DFT results

[MACE-MPA-0 (machine-learned potential)] ZrSc7N8 (Fm-3m, No. 225): enthalpy of formation = -1.97 eV atom⁻¹
[PBE] pyrite-type OsSe2, bromine-on-selenium substitution (Br_{Se}), 1 of 16 replaced: electronic density of states near the Fermi level (within about 0.4 eV) = 0.105 states/eV per atom
[PBE+D3(BJ)] Bi4Sb4S6Te3Se3 (Pm, No. 6): density = 6.511 g/cm³, mean NN distance = 2.802 Å, cell parameter a = 7.041 Å, lattice parameter b = 4.074 Å, c-axis lattice parameter = 19.13 Å, β (conventional cell) = 97.12 deg
[PBE] TaTiAl8 (P2/m, No. 10): density = 4.386 g/cm³, mean NN distance = 2.790 Å, cell parameter a = 5.089 Å, lattice parameter b = 2.964 Å, c-axis lattice parameter = 11.30 Å, β (conventional cell) = 98.87 deg
[PBEsol] Ta2Mo2CN (I-4m2, No. 119): volume per atom = 12.6 Å^3/atom
[PBE] MgTiAgTl, (110)-oriented film, approx. thickness 10 Å, Pb instead of the outermost Tl (remark: doubtful): total DOS at the Fermi energy = 0.762 states/eV per atom
[SevenNet-l3i5 (machine-learned potential)] orthorhombic Mo2C: volume per atom = 12.6 Å^3/atom
[LDA] Ba2AlTaO6 (P4/mmm): theoretical widest DOS gap near the Fermi level E_F = 0.757 eV, theoretical E_LUMO − E_HOMO = 0.757 eV